DFT results

Formula	Case	Method	Remark	Transition-state energy relative to the gas-phase reactant [eV]
reaction Ru(Me-amd)2(CO)2* → Ru(Me-amd)2(CO)* + CO* on Ru(10-15) precovered with 1.8 Me-amd per nm²	1.69 nm² cell, Me-amd: N,N'-dimethylacetamidinate	r²SCAN+rVV10//rev-vdW-DF2	the same calculation in rev-vdW-DF2 missed its lab check on clean surfaces' barriers; any barrier to entering the layer is left out	-4.20